Na3OCl [Pm-3m] by LDA → calculated E_gap 2.16 eV
ordered Ge₀.₅Si₀.₅O₂ [Cmmm], uniaxial [001] strain of +2%, laterally clamped by HSE06@PBE → calculated E_gap 4.52 eV
w-BN [P63mc], at 4 GPa by PBE → calculated E_gap 5.26 eV; vs lab value: BN (phase not stated) at ambient pressure: band gap 6.4 eV (300 K, indirect)
Ta₂O₅ [Cmmm], +1.6% [100] uniaxial strain by r²SCAN → calculated E_gap 2.57 eV; vs lab value: unstrained Ta2O5 (phase not stated): band gap 4.0 eV (approximate)
ZrWSSe₃ [P3m1], fixed WMoSSe₃ cell by GFN1-xTB (tight binding) (remark: doubtful: so small a gap may close between the k-points) → calculated E_gap 0.04 eV
Ga₂ScBN₄ [Pm] by optB88-vdW → calculated E_gap 2.30 eV
W2RuAl5 [P4/mmm], +3.38% shear strain between [100] and [001] by PBE → calculated E_gap 0.00 eV
IrSe₂ [P3̄m1] by PBE+D3(BJ) → calculated E_gap 0.00 eV; vs lab value: IrSe2 (orthorhombic, Pnma): optical gap 1.0 eV (polycrystal, p-type, approximate value)
rutile SnO₂, +1.5% [001] uniaxial strain by HSE06@PBE → calculated E_gap 2.23 eV; vs lab value: SnO2 (P42/mnm): band gap 3.6 eV (n-type)
cubic perovskite MgKF₃, (001) in-plane biaxial strain of +3.6% by GLLB-SC → calculated E_gap 12.36 eV
4H-SiC, (0001) in-plane biaxial strain of +0.8% by GW (G0W0@PBE) → calculated E_gap 3.06 eV; vs lab value: unstrained SiC (4H, P63mc): band gap 3.1 eV (298 K)
ZrSiC₂ [P6₃mc] by HSEsol → calculated E_gap 1.22 eV
ordered Al₀.₈Ga₀.₂N [R3m], (0001) in-plane biaxial strain of +0.8% by r²SCAN → calculated E_gap 3.52 eV
NbZrSiN [R3m] by r²SCAN → calculated E_gap 0.00 eV
ZnMgNI [R3m] by PBEsol → calculated E_gap 0.00 eV
ordered Hf₀.₅Zr₀.₅O₂ [P2₁2₁2] by SCAN → calculated E_gap 4.89 eV